Calculated properties

RPBE on rescaled r2SCAN geometries predicts that He_i diffusion in IrSi [Pnma] (path involves Si kick-out, forming He_Si) (remark: not checked against measurements; the barrier within one plane is at rougher settings; one hop wasn't confirmed by a DFT saddle, so a barrier may be higher) has a migration barrier for diffusion within the (001) plane (without zero-point energy) of 1.28 eV and a migration barrier for diffusion within the (001) plane (with zero-point energy from r2SCAN) of 1.24 eV.

ωB97M-V/SMD//B3LYP-D4 with 12 explicit outer waters and a learned potential's vibrations gives the aqueous conversion of [Co(C3H4N2)2(OH)(H2O)2]⁺ (trigonal bipyramidal, quartet, ligand bound by 2 ring N, protonated at ring N ×2) to [Co(C3H4N2)2(OH)(H2O)3]⁺ (octahedral, quartet, ligand bound by 2 ring N, protonated at ring N ×2) (balanced by liquid water; ligand, in any protonation state: imidazole) (remark: not checked against measurements; unsure by about 10 kJ/mol) a standard Gibbs energy change at 25 °C of 10.0 kJ/mol.

optB88-vdW//rev-vdW-DF2 gives the reaction MoO2Cl2* + SiI3* → MoO2Cl* + SiClI3* on tetragonal MoSi2(110) with a mixed Mo/Si termination (remark: this method puts whole depositions too far uphill) a reaction energy (each species adsorbed separately) of 0.57 eV.

r2SCAN gives nickel interstitial at an a-type edge dislocation threading along [0001] in GaN [P6_3mc] (Burgers vector 1/3⟨11-20⟩, line along [0001], glide plane (1-100), core structure: 8 ring, one defect per 10.4 Å of line) (remark: this method missed its lab check in Si; the clean core has a lower form, which was corrected for; the core shifts or is rebuilt, so it depends on the defects' spacing; an electronic state is unsure) a binding energy to the dislocation (positive if they attract, charge +1) of 4.75 eV and a binding energy to the dislocation (positive if they attract, charge 0) of 5.03 eV.

HSE06 predicts that a substitutional vanadium impurity at the silicon site neighboring a substitutional scandium impurity at the silicon site in 4H-CSi (4H polytype, charge +1, spin 1/2, on the quasi-cubic site of Si and the quasi-cubic site of Si, about C1 symmetry, nucleus: V with 4 C at 1.83 to 1.93 Å, part of the defect, 5.13 Å from the atom with the most spin) (remark: transition-metal guests' couplings missed their lab check) has an isotropic ⁵¹V hyperfine coupling a of 1.41 MHz and an axial ⁵¹V hyperfine coupling b (A∥ = a + 2b) of -0.29 MHz.

ωB97M-V//ωB97X-D3(BJ) gives the gas-phase fragmentation [V(NCO)4]⁺ → [V(NCO)3]⁺ + NCO (remark: not checked against measurements) a dissociation energy at 0 K of 3.04 eV.

ωB97X-D3(BJ) gives the post-reaction complex of the gas-phase protolysis SiF(NH2)3 + NH3 → Si(NH2)4 + HF (singlet state) a H-F distance (bond that the reaction forms) of 0.98 Å and a H-F Mayer bond order (bond that the reaction forms) of 0.83.

r2SCAN ΔSCF on HSE06 geometries predicts that an O atom (bonded to 2 Si at 1.61 to 1.65 Å with an angle of 162°; 4.6 Å from the defect's centre; 0.6 Å into the amorphous SiO2 from the interface) at a Si vacancy with added H (charge +1; 3.1 Å into the Si from the interface) in a stack of SiO2 on Si(001) (model 3) (remark: atoms' shifts narrowly missed their lab check; one small model of the interface; atoms move off their sites) has a core-level O 1s binding-energy shift (relative to the same atom without the defect) of 1.01 eV.

r2SCAN on r2SCAN+rVV10 geometries predicts that intact adsorbed ZnEt2 on p(2×2) asymmetric-dimer phase of clean Si0.5Ge0.5(100) (surface coverage 0.82 nm⁻²) (remark: one random arrangement of the alloy; at best metastable, as a reacted form is lower) has a shift of the vacuum level by the adsorbate (relative to the adsorbate-free surface) of -0.10 eV.

r2SCAN gives N on O's site with added H near the interface of amorphous HfO2 on amorphous In2O3 (0.6 Å into the amorphous In2O3 from interface 1) (remark: one site in one model; includes a wider rearrangement of the stack; a lower state of another sort isn't counted; the passivant doesn't stay bonded at the defect; an unsure charge correction; its depth differs with its charge; not checked against measurements) a binding energy (positive if bound) relative to interstitial H 4.9 Å into the amorphous In2O3 (Fermi level at the VBM of amorphous In2O3) of -0.39 eV, a binding energy (positive if bound) relative to interstitial H 4.9 Å into the amorphous In2O3 (Fermi level at mid-gap of amorphous In2O3) of -0.39 eV and a binding energy (positive if bound) relative to interstitial H 4.9 Å into the amorphous In2O3 (Fermi level at the CBM of amorphous In2O3) of -0.39 eV.

r2SCAN on HSE06 geometries predicts that a substitutional tantalum impurity at the zirconium site neighboring a substitutional strontium impurity at the zirconium site in monoclinic O2Zr (charge -2, spin 1/2, about C1 symmetry, nucleus: Zr with 7 O at 2.06 to 2.27 Å, 3.42 Å from the atom with the most spin) (remark: hardly checked against measurements for such a metal; the isotropic part is numerically unsure by about 3 MHz; the isotropic part lacks core polarization; in a test radical the isotropic part was over 25% off the all-electron value) has an isotropic ⁹¹Zr hyperfine coupling a of -9.40 MHz.

HISS gives an H atom in an interstitial position near the boundary between orthorhombic HfO2(100) and amorphous Al2O3 (3.6 Å into the amorphous Al2O3 from interface 1, bonded to 1 O at charge +1, bonded to 2 Al at charge -1, Fermi level at the VBM of orthorhombic HfO2, against H2 molecules) (remark: one site in one model; not checked against measurements) a formation energy (charge 0) of 2.62 eV and a formation energy (charge -1) of 5.65 eV.